Calculated properties

[transition-state theory on ωB97M-V//r2SCAN+rVV10] OH-terminated amorphous SiO2 (4.1 OH nm⁻²), reaction ethanedithiol → C2H5S2* + H* (by S-H scission, opening one of the surface's Si-O bonds; ethanedithiol = 1,2-ethanedithiol), surface cell area 1.45 nm², p = 10 Pa (remark: r2SCAN+rVV10 missed its lab check on sticking probabilities; one patch of a glass that a learned potential made; the slab has a lower form): activation energy of the reaction from the adsorbed state, from the local Arrhenius slope at 250 °C = 1.59 eV, log10 of the rate constant from the adsorbed state in s⁻¹ at 250 °C = -3.8, common logarithm of the rate coefficient for the reverse process (per second) at 250 °C = 1.7, log10 of the one-way (forward) rate per site in s⁻¹ at 250 °C, with no reverse reaction = -8.5
[transition-state theory on rev-vdW-DF2//r2SCAN+rVV10] bare Ru(0001), reaction Hf(OtBu)4 → C16H35HfO4* + H* (by C-H scission; Hf(OtBu)4 = tetrakis(tert-butoxo)hafnium) at a full inhibitor layer of bis(dimethylamino)dimethylsilane (bound by SiMe2(NMe2)2 → SiC6H17N2* + ½ H2; 1.9 per nm²), less one molecule per cell,, 1.57 nm² cell, gas at 10 Pa (remark: not checked against measurements; with estimated vibrations): activation energy of the reaction from the adsorbed state, from the local Arrhenius slope at 250 °C = 0.56 eV, log10 of the rate constant from the adsorbed state in s⁻¹ at 250 °C = 6.0, common logarithm of the rate coefficient for the reverse process (per second) at 250 °C = 6.3, log10 of the reactive uptake coefficient at 250 °C = -4.4
[transition-state theory on ωB97M-V//r2SCAN+rVV10] NH2/NH-terminated amorphous Si3N4 (4.3 NH2/nm², 4.3 NH/nm²), reaction NH2* + tBuCOOH → O2CtBu* + NH3 (tBuCOOH = pivalic acid), surface cell area 1.16 nm², p = 10 Pa (remark: r2SCAN+rVV10 missed its lab check on sticking probabilities; its edge-sharing tetrahedra may be unusually reactive; one patch of a glass that a learned potential made; the slab has a lower form): activation energy of the reaction from the adsorbed state, from the local Arrhenius slope at 250 °C = 0.78 eV, log10 of the rate constant from the adsorbed state in s⁻¹ at 250 °C = 5.6, common logarithm of the rate coefficient for the reverse process (per second) at 250 °C = 5.8, log10 of the reactive uptake coefficient at 250 °C = -3.1
[transition-state theory on r2SCAN+rVV10] OH-terminated amorphous Al2O3 (7.2 OH nm⁻²), reaction OH* + imidazole → N2C3H3* + H2O, surface cell area 1.11 nm², p = 10 Pa (remark: this method missed its lab check on sticking probabilities; one patch of a glass that a learned potential made; other bonds change too; the slab has a lower form): activation energy of the reaction from the adsorbed state, from the local Arrhenius slope at 250 °C = 1.37 eV, log10(A / s⁻¹) for the reaction from the adsorbed state at 250 °C = 11.8, log10 of the rate constant from the adsorbed state in s⁻¹ at 250 °C = -1.4, common logarithm of the rate coefficient for the reverse process (per second) at 250 °C = 12.5, log10 of the reactive uptake coefficient at 250 °C = -10.3